Calculated properties

We ran HSE06-D3(BJ)//r2SCAN+rVV10 with a ωB97M-V cluster correction on the reaction SiH4(g) → SiH3* + H* (dissociative adsorption; SiH3 goes to the Ge atom and H to the Sn atom) at the two atoms of one dimer (bare Ge and bare Sn) on otherwise H-covered Ge(001)-2×1 (2.56 nm² cell) (remark: r2SCAN+rVV10 missed its lab check on barriers) and found that its surface reaction barrier from the adsorbed reactant, E_act is 1.74 eV, its E_TS − E(separated reactants) is 1.37 eV, its reverse activation energy is 2.82 eV and its energetic span δE, max(E_j − E_i) with state j after state i is 1.74 eV. When the reaction SiH2(g) → SiH2* (addition to dangling bonds; the Si atom bridges the two sites) at neighbouring atoms of two dimers in one row (bare Si and bare Si) on clean Si(001)-2×1 (2.36 nm² cell) is calculated with RPBE//r2SCAN+rVV10 (remark: r2SCAN+rVV10 missed its lab check on barriers; a lower path may exist; a state with two lone dangling bonds may have a lower, spin-polarized form), the surface reaction barrier from the adsorbed reactant, E_act is 1.05 eV and the reverse activation energy is 0.84 eV. We ran rev-vdW-DF2//r2SCAN+rVV10 on the reaction Mo(C6H6)(C6H6·H)* + H2 → MoH(C6H6)(C6H6·H)* + H* (with that H on an atom that held the fragment, and then MoC12H14 leaves to the gas) on amorphous SiO2 with 4.1 OH per nm², carrying the product of O-H* + Mo(C6H6)2 → O-Mo(C6H6)(C6H6·H)* (1.45 nm² supercell) (remark: not checked against measurements; a lower path may exist; one patch of a glass that a learned potential made; the precursor's own reaction is doubtful; the slab has a lower form) and found that its E_TS − E_IS, with the adsorbed state as initial state (IS) is 0.68 eV and its energy of the transition state with respect to the separated reactants is 0.60 eV. When the reaction RuCp2 → C10H9Ru* + H* (by C-H scission; RuCp2 = bis(cyclopentadienyl)ruthenium) on Ru(0001) (clean surface) (1.01 nm² supercell) is calculated with optB88-vdW//r2SCAN+rVV10 (remark: r2SCAN+rVV10 missed its lab check on barriers; a higher saddle may lie on the way; crowded by its periodic images; the adsorbed molecule has a nearly broken bond), the E_TS − E_IS, with the adsorbed state as initial state (IS) is 0.65 eV. When the etch step (*Ge)2(*SiH)Ge(OH) + H2O(g) → (*Ge)2Ge(OH)2 + *SiH2 (H2O breaking the Ge-Si dimer bond) on Si0.5Ge0.5(100)-(2×1), with one H on each dimer atom (1.22 nm² cell) is calculated with HSE06-D3(BJ)//r2SCAN+rVV10 (remark: r2SCAN+rVV10 missed its lab check on barriers; one random arrangement of the alloy), the forward activation barrier starting from the adsorbed reactant is 1.45 eV, the E_TS − E_separated reactants is 0.98 eV and the reverse activation energy is 1.26 eV. We ran HSE06-D3(BJ)//r2SCAN+rVV10 on the reaction SbH3(g) → SbH2* + H* (dissociative adsorption) at the two atoms of one dimer (bare Ge and bare Ge) on hydrogen-passivated (2×1) reconstruction of the germanium (001) surface, outside the reaction site (2.56 nm² surface cell) (remark: r2SCAN+rVV10 missed its lab check on barriers) and found that its surface reaction barrier from the adsorbed reactant, E_act is 0.59 eV, its E_TS − E(separated reactants) is -0.35 eV and its reverse activation energy is 1.91 eV. We ran r2SCAN+rVV10 on the etch step *Nb + *F → NbF(g) (the Nb is an adatom, and takes F from the terrace) on Nb(110) with 0.8 F/nm² on the terrace (1.23 nm² surface cell) (remark: not checked against measurements; a higher saddle may lie on the way) and found that its kinetic barrier is 0.52 eV and its reverse reaction barrier with the products still adsorbed is 0.04 eV. We ran r2SCAN+rVV10 on the reaction O-H* + Ru(dmbd)(CO)3 → O-Ru(CO)3(dmbd·H)* (Ru(dmbd)(CO)3 = tricarbonyl(2,3-dimethylbutadiene)ruthenium) on a-MoO3 surface (4.1 OH nm⁻²) representing the native oxide of molybdenum (1.46 nm² supercell) (remark: this method missed its lab check on barriers; a lower path may exist; a structure isn't fully relaxed; an electron probably moves on adsorption; one patch of a glass that a learned potential made; the path was followed in a higher electronic state) and found that its E_TS − E_IS, with the adsorbed state as initial state (IS) is 0.77 eV. We ran optB88-vdW//r2SCAN+rVV10 on the reaction NH2* + Hthd → thd* + NH3 (Hthd = 2,2,6,6-tetramethyl-3,5-heptanedione (enol)) on non-crystalline Si3N4 with 4.3 surface NH2 and 4.3 surface NH per square nanometer (2.33 nm² supercell) (remark: r2SCAN+rVV10 missed its lab check on barriers; a higher saddle may lie on the way; its edge-sharing tetrahedra may be unusually reactive; one patch of a glass that a learned potential made; the slab has a lower form) and found that its E_TS − E_IS, with the adsorbed state as initial state (IS) is 1.00 eV and its energy of the transition state with respect to the separated reactants is -0.03 eV. We ran RPBE//r2SCAN+rVV10 on the reaction H2(g) + Cl* → H* + HCl(g) (exchange with a surface group; the two bonds swap partners) at a surface C atom on 4H-SiC(000-1), otherwise H-terminated (C-H at a neighbouring site, 0.98 nm² periodic surface cell) (remark: not checked against measurements) and found that its surface reaction barrier from the adsorbed reactant, E_act is 2.56 eV, its E_TS − E(separated reactants) is 2.57 eV and its reverse activation barrier measured from the adsorbed final state is 3.46 eV. When the ligand transfer Cl* + CF3COOH → CF3COO* + HCl, which hands CF3COO to a top Cu atom (originally bonded to 3 Cl) on (110) surface of CuCl (1.60 nm² surface cell) is calculated with r2SCAN+rVV10 (remark: this method missed its lab check on barriers; no saddle was found; the ligand ends on another atom; the whole slab distorted, so it may not be the real surface), the forward activation barrier starting from the adsorbed reactant is 1.29 eV. We ran r2SCAN+rVV10 on the reaction O-H* + O-MoO2Cl* → (O)2MoO2* + HCl (later ligand exchange; following O-H* + MoO2Cl2 → O-MoO2Cl* + HCl; the grafted Mo is bonded to two O of the surface) on hydroxylated monoclinic HfO2(-111), with 2.3 terminal OH and 2.3 bridging OH per nm² (1.31 nm² cell) (remark: this method missed its lab check on barriers; a higher saddle may lie on the way; a lower path may exist; the saddle may be that of another motion) and found that its ΔE‡ is 3.13 eV and its reverse activation barrier with an intermediate as starting state is 0.58 eV.